rock salt InP, chlorine in an interstitial position by r2SCAN (remark: with one P atom pushed out of its site) -> relaxation volume of one Cl interstitial 42.2 Å³
BiScO4 (Cmmm) by r2SCAN+rVV10 -> enthalpy of formation -2.2 eV atom⁻¹